| crystal | space group | system | functional | remark | highest phonon wavenumber at q = 0 (without LO–TO splitting) [cm^-1] |
|---|---|---|---|---|---|
| C40 VSi2 | P6222 | +2% biaxial strain in the (11-20) plane, other dimensions held | r2SCAN meta-GGA | without LO-TO splitting | 395 |
| CoAg3C6As6 | P-31m, trigonal | - | r2SCAN meta-GGA | without LO-TO splitting | 1149 |
| MgCdSe2 | Pmc2_1, orthorhombic | - | DFT (PBEsol) | without LO-TO splitting | 282 |
| Ru2CoAl4 | R-3m, rhombohedral | +2% strain applied along the [11-20] axis | DFT (PBEsol) | without LO-TO splitting | 356 |
| Ca2CoO3 | P-3m1, trigonal | cell parameters taken from Ca2MnO3 | r2SCAN meta-GGA | doubtful: the run may have ended in a false, metastable or unconverged electronic or spin state; without LO-TO splitting | 499 |
| BaRhCoAs2 | I-4m2, tetragonal | - | r2SCAN meta-GGA | without LO-TO splitting | 272 |
| SrCa2LaIr | P4/mmm, tetragonal | - | DFT (PBEsol) | without LO-TO splitting | 210 |
| Ti2CuAl3 | Cmmm, orthorhombic | - | PET-OMat-S (machine-learned potential) | without LO-TO splitting | 347 |
| Cs4Ca2Te3S | Cm, monoclinic | shear strain of +3% between the [001] and [010] directions | r2SCAN meta-GGA | without LO-TO splitting | 278 |
| Ba2TlO3Br | P4/nmm, tetragonal | - | r2SCAN meta-GGA | without LO-TO splitting | 545 |
| HgZn2S3 | C2, monoclinic | - | PET-OMat-S (machine-learned potential) | without LO-TO splitting | 343 |
| KRbH2F4 | I422, tetragonal | pressurized to 2 GPa | DFT (PBEsol) | without LO-TO splitting | 1689 |
| Ba2CdGa2O6 | C2/m, monoclinic | - | HSE06 hybrid DFT | without LO-TO splitting | 753 |
| KGaSi | P63/mmc | - | DFT-LDA | without LO-TO splitting | 392 |
| CsAg2ScP2O8 | P-3m1, trigonal | cell parameters taken from CsK2ScP2O8 | r2SCAN meta-GGA | without LO-TO splitting | 1096 |
| LaFe2C2 | I4/mmm, tetragonal | +4.5% isotropic strain within the (001) plane | MACE-MPA-0 (machine-learned potential) | without LO-TO splitting | 558 |